Simulation summary

Calculations on Sn2STe2Se (space group P2/m) with LAK (remark: doubtful: it includes the strain energy of another functional's geometry) yield an energy of mixing from Sn2SSe3 and Sn2STe3 in the P2/m structure of -14.13 meV/atom.